Computed values

According to rev-vdW-DF2, an ordered monolayer of the carboxylic acid C7H6O2 (R-COOH → RCOO* + ½ H2, R = phenyl) on bare Ag(111) (3.47 molecules per nm², 1 per cell) has a mean number of bonds to the surface of 3 per molecule and a mean bond length from the molecule's O to the surface's Ag of 2.36 Å.
At the rev-vdW-DF2 level, an ordered monolayer of the thiol C7H8S (R-SH → RS* + ½ H2, R = benzyl) on clean Ta(110) (3.72 molecules per nm², 2 per cell) (remark: a ring has leant over, and binds through its carbons) shows a mean number of bonds to the surface of 8.5 per molecule, a mean bond length from the molecule's C to the surface's Ta of 2.39 Å and a mean bond length from the molecule's S to the surface's Ta of 2.63 Å.